compound & space group & system & functional & remark & formation energy [eV/atom] \\
\hline
perovskite YRuO₃ & - & - & DFT (r2SCAN) & - & -2.5 \\
Nb1 Ta1 & No. 25 & - & r2SCAN+SOC & - & 0.0 \\
Bi2 Mg1 O6 & No. 162 & - & r2SCAN+rVV10 & doubtful: it includes the strain energy of another functional's geometry & -1.4 \\
Ga3 Nb1 Ta4 & No. 139 & - & DFT (LDA) & - & -0.2 \\
NbV5C3 & P31m & - & r2SCAN+D3(BJ)+SOC & - & -0.6 \\
Mo1 S8 Sn2 Ti1 & No. 10 & - & BEEF-vdW & doubtful: it includes the strain energy of another functional's geometry & -0.6 \\
PbSn2Te3 & P-3m1 & - & PET-OMat-S (machine-learned potential) & - & -0.3 \\
Ge4 Pt1 & No. 152 & - & DFT (PBEsol) & - & -0.2 \\
Pb2SnS3 & Immm & started as Immm & DFT (r2SCAN) & - & -0.6 \\
Co5 Ni2 Pt2 Ru1 & No. 99 & - & TM & doubtful: it includes the strain energy of another functional's geometry & 0.1 \\
Sn1 Ta2 & No. 139 & - & RPA@r2SCAN & - & -0.1 \\
AlBN2 & P-6m2 & - & rev-vdW-DF2 & - & -0.5 \\
Fr1 K2 Nb1 O4 & No. 121 & - & rVV10 & doubtful: it includes the strain energy of another functional's geometry & -2.3 \\
Co3 Sc4 & No. 166 & - & DFT (r2SCAN) & - & -0.2 \\
Ni4 Ta3 & No. 139 & - & DFT (LDA) & doubtful: it includes the strain energy of another functional's geometry & -0.3 \\
V3FeN & Cmcm & - & r2SCAN+rVV10 & doubtful: it includes the strain energy of another functional's geometry & -0.6 \\